{"compound": "monoclinic ZrO2", "space_group": "P21/c", "system": "interstitial N, net spin 0 μB at charge -1 and 1 μB at charge -2", "method": "HSE06 hybrid DFT", "remark": "a lower electronic state was found; one charge is never the lowest (negative U); from an extrapolated curve; such values missed their lab check", "relaxation energy (charge -2, from the geometry of charge -1) [eV]": 2.90}
{"compound": "diamond cubic Si", "space_group": "Fd-3m", "system": "Al on Si's site next to Zn on Si's site, net spin 1 μB at charge 0 and 0 μB at charge -1", "method": "HISS", "remark": "from an extrapolated curve; such values missed their lab check", "relaxation energy (charge 0, from the geometry of charge -1) [eV]": 0.12, "Huang Rhys factor (charge 0, from the geometry of charge -1)": 5.0}
{"compound": "4H-carborundum", "system": "Y atom occupying a Si lattice site, on the quasi-cubic site of Si, net spin 0 μB at charge +1 and 1 μB at charge 0", "method": "HISS", "remark": "the spin is unsure; may be a broken-symmetry spin state; such values missed their lab check", "relaxation energy (charge +1, from the geometry of charge 0) [eV]": 0.51, "Huang Rhys factor (charge +1, from the geometry of charge 0)": 12, "effective phonon energy (charge +1, along the +1/0 configuration coordinate) [meV]": 38, "relaxation energy (charge 0, from the geometry of charge +1) [eV]": 0.52, "Huang Rhys factor (charge 0, from the geometry of charge +1)": 12, "effective phonon energy (charge 0, along the +1/0 configuration coordinate) [meV]": 39}
{"compound": "monoclinic hafnium(IV) oxide", "system": "interstitial H atom adjacent to a Ta atom occupying a Hf lattice site, net spin 0 μB at charge +2 and 1 μB at charge +1, in a metastable form at charge +1", "method": "HSE06 hybrid DFT", "remark": "one charge is never the lowest (negative U); the pair isn't bound at some charges; such values missed their lab check", "relaxation energy (charge +2, from the geometry of charge +1) [eV]": 0.90, "Huang Rhys factor (charge +2, from the geometry of charge +1)": 14, "effective phonon energy (charge +2, along the +2/+1 configuration coordinate) [meV]": 56, "relaxation energy (charge +1, from the geometry of charge +2) [eV]": 0.85, "Huang Rhys factor (charge +1, from the geometry of charge +2)": 14, "effective phonon energy (charge +1, along the +2/+1 configuration coordinate) [meV]": 54}
{"compound": "alpha-quartz silicon(IV) oxide", "system": "interstitial Na atom adjacent to a Hf atom occupying a Si lattice site, net spin 1 μB at charge 0 and 0 μB at charge -1", "method": "HSE06 hybrid DFT", "remark": "one charge is never the lowest (negative U); a lower electronic state was found; such values missed their lab check", "relaxation energy (charge 0, from the geometry of charge -1) [eV]": 2.98, "relaxation energy (charge -1, from the geometry of charge 0) [eV]": 2.85}
{"compound": "monoclinic gallium sesquioxide", "system": "Re atom occupying a Ga lattice site, on the Ga site with 4 O neighbours at a mean 1.84 Å, net spin 0 μB at charge +4 and 1 μB at charge +3, in a metastable form at charge +3", "method": "HSE06 hybrid DFT", "remark": "such values missed their lab check", "relaxation energy (charge +4, from the geometry of charge +3) [eV]": 1.32, "relaxation energy (charge +3, from the geometry of charge +4) [eV]": 1.64}
{"compound": "β-trisilicon tetranitride", "space_group": "P63/m", "system": "Tc atom occupying a Si lattice site, net spin 3 μB at charge -4 and 2 μB at charge -5", "method": "r2SCAN meta-GGA", "remark": "one charge is never the lowest (negative U); an unsure charge correction; such values missed their lab check", "relaxation energy (charge -4, from the geometry of charge -5) [eV]": 0.61, "Huang Rhys factor (charge -4, from the geometry of charge -5)": 12, "effective phonon energy (charge -4, along the -4/-5 configuration coordinate) [meV]": 37, "relaxation energy (charge -5, from the geometry of charge -4) [eV]": 0.63, "Huang Rhys factor (charge -5, from the geometry of charge -4)": 12, "effective phonon energy (charge -5, along the -4/-5 configuration coordinate) [meV]": 40}
{"compound": "gallium monoarsenide (GaAs)", "system": "O atom occupying an As lattice site, net spin 1 μB at charge 0 and 0 μB at charge -1", "method": "DD-r2SCAN", "remark": "one charge is never the lowest (negative U); such values missed their lab check", "relaxation energy (charge -1, from the geometry of charge 0) [eV]": 0.52}
{"compound": "alpha-aluminum(III) oxide", "system": "O monovacancy adjacent to a C atom occupying an O lattice site, net spin 1 μB at charge +3 and 0 μB at charge +2", "method": "HISS", "remark": "it has rearranged away from the named sites; one charge is never the lowest (negative U); such values missed their lab check", "relaxation energy (charge +3, from the geometry of charge +2) [eV]": 1.64, "Huang Rhys factor (charge +3, from the geometry of charge +2)": 24, "effective phonon energy (charge +3, along the +3/+2 configuration coordinate) [meV]": 62, "relaxation energy (charge +2, from the geometry of charge +3) [eV]": 1.70, "Huang Rhys factor (charge +2, from the geometry of charge +3)": 25, "effective phonon energy (charge +2, along the +3/+2 configuration coordinate) [meV]": 62}
{"compound": "hexagonal lanthanum sesquioxide", "system": "Hf atom occupying a La lattice site, net spin 1 μB at charge 0 and 0 μB at charge -1, in a metastable form at charge 0", "method": "HISS", "remark": "one charge is never the lowest (negative U); such values missed their lab check", "relaxation energy (charge 0, from the geometry of charge -1) [eV]": 0.88, "Huang Rhys factor (charge 0, from the geometry of charge -1)": 26, "effective phonon energy (charge 0, along the 0/-1 configuration coordinate) [meV]": 27, "relaxation energy (charge -1, from the geometry of charge 0) [eV]": 0.70, "Huang Rhys factor (charge -1, from the geometry of charge 0)": 20, "effective phonon energy (charge -1, along the 0/-1 configuration coordinate) [meV]": 25}
{"compound": "rutile germanium(IV) oxide", "space_group": "P42/mnm", "system": "Ru atom occupying a Ge lattice site, net spin 2 μB at charge 0 and 1 μB at charge -1", "method": "DD-r2SCAN", "remark": "such values missed their lab check", "relaxation energy (charge 0, from the geometry of charge -1) [eV]": 0.79, "Huang Rhys factor (charge 0, from the geometry of charge -1)": 9.6, "effective phonon energy (charge 0, along the 0/-1 configuration coordinate) [meV]": 77, "relaxation energy (charge -1, from the geometry of charge 0) [eV]": 0.78, "Huang Rhys factor (charge -1, from the geometry of charge 0)": 9.6, "effective phonon energy (charge -1, along the 0/-1 configuration coordinate) [meV]": 76}
{"compound": "gallium mononitride (GaN)", "system": "Ga monovacancy adjacent to a Be atom occupying a Ga lattice site, net spin 3 μB at charge -1 and 2 μB at charge -2, in a metastable form at charge -2", "method": "HSE06 hybrid DFT", "remark": "the spin is unsure; such values missed their lab check", "relaxation energy (charge -1, from the geometry of charge -2) [eV]": 0.50, "Huang Rhys factor (charge -1, from the geometry of charge -2)": 12, "effective phonon energy (charge -1, along the -1/-2 configuration coordinate) [meV]": 34, "relaxation energy (charge -2, from the geometry of charge -1) [eV]": 0.50, "Huang Rhys factor (charge -2, from the geometry of charge -1)": 11, "effective phonon energy (charge -2, along the -1/-2 configuration coordinate) [meV]": 36}